First-principles data

With LDA, we obtain for Sc4GaN3 (space group P63/mmc) a density of states within about 0.4 eV of the Fermi energy of 0.260 states/eV per atom.
Calculations on a slab model of the (010) surface of BaAg (thickness of about 10 Å, with substitution of the outermost Ag by Cd) with PBEsol yield an E_vac − E_F of 2.75 eV.
With HSE06, we obtain for CdGaSbSe(11-20) surface (space group R3m) (19.4-Å-thick slab) an ionization potential of 5.28 eV.
Calculations on RbAuBr4(001) surface (space group P21/c) (4.4-Å-thick slab) with PBEsol yield an electron affinity of 4.97 eV.